Simulation summary

crystal, symmetry, case, method, result
IGZO, P2/m, "oxygen self-interstitial neighboring gallium-site silicon (O_i–Si_Ga), C1-symmetry configuration with q = -1, row-wise Ga–Zn order", r2SCAN meta-GGA, mean distance from Si to 4 O neighbours (for the defect's Si) 1.692 Å; bond length O-Si (the 2nd shortest at the defect) 1.695 Å; net spin moment 0 μB
monoclinic hafnium oxide, P21/c, "oxygen self-interstitial neighboring hafnium-site silicon (O_i–Si_Hf), q = -2, 3-coordinate O site, point group C1", RPBE at r2SCAN's lattice, mean distance from Si to 4 O neighbours (for the defect's Si) 1.674 Å; mean distance from O to 2 Hf neighbours (for the defect's O) 2.067 Å